An O atom (bonded to 3 In and 1 Zn; 3.53 Å from the defect) at an O vacancy holding two H (charge +2; as one H on metal and a hydroxyl; the missing O was bonded to 2 In and 1 Zn; nearest metals In at 2.1 Å, Zn at 2.1 Å, In at 2.2 Å, Ga at 2.9 Å and Zn at 3.4 Å) in amorphous InGaZnO4 (cooled at 3 K/ps) was studied in r²SCAN (remark: such values missed their lab check; a learned potential made the glass), where its quadrupole coupling C_Q of ¹⁷O equals -2.69 MHz and its field-gradient asymmetry η equals 0.49.
Within scalar-relativistic CCSD(T), the Ne + Ga system (two neutral atoms in free space) (lowest electronic state found, relative to the separated-atom limit) (remark: not checked against measurements; less sure, as one determinant describes the pair poorly) is found to have an interaction energy (0.7 Å apart) of 218.5 eV.
Within r²SCAN+rVV10, the reaction B-O + HF → B-F + H-O of one molecule with one B-O bond in borophosphosilicate glass (Si₂₈B₆P₄O₇₅, B:P:Si = 3:2:14) (reactant complex at one typical site, bond length 1.36 Å, attacked B bound to 3 O, leaving O bound to 1 B and 1 Si with a bond angle of 127°) (remark: the glass is a bond-switching model) is found to have a Bader charge of the attacked B of 2.42 e, a Bader charge of the leaving O of -1.62 e, a Bader charge of the molecule's F of -0.81 e and a Bader charge of the transferred H of 0.76 e.
Within HSE, a V_Hf center in hafnon (HfSiO₄) (total spin moment of 2 μB in the +2 charge state and 1 μB in the +1 charge state, with a metastable structure in the +1 charge state) (remark: such energies were too low in their lab check) is found to have a vertical emission energy if radiative (electron capture at charge +2) of 5.23 eV and a vertical photoionization energy (hole release from charge +2) of 2.01 eV.